First-principles data

rev-vdW-DF2 gives PdTa2Se6 (space group C2/m) (on the lattice of PdV2Se6) a DOS within ~0.2 eV of E_F of 0.471 states/eV per atom.